When a Ga atom (with a share of the trapped electrons; neighbours O at 1.89, 1.89 and 2.02 Å; nearest metal Zn at 2.38 Å; 1.96 Å from the defect) at an O vacancy (charge 0; the missing O was bonded to 1 In, 1 Ga and 2 Zn; nearest metals Zn at 1.5 Å, Ga at 2.0 Å, Zn at 2.3 Å, In at 2.9 Å and Ga at 3.3 Å) in amorphous InGaZnO4 is calculated with r²SCAN (remark: not checked against measurements; a learned potential made the glass; with the core hole its sign may differ), the initial-state contribution to the Ga 1s binding energy shift from the average over Ga atoms in the defect-free film is -0.18 eV and the initial-state Ga 1s core-level shift (CLS) from the same atom's binding energy in the pristine structure is -0.07 eV.